Hf3TaS5Te3 (space group P3m1) by optB88-vdW → V/N 25 Å³ per atom
1T-VSe2 (space group P-3m1), at 0.5 GPa by r2SCAN+rVV10 → V/N 20 Å³ per atom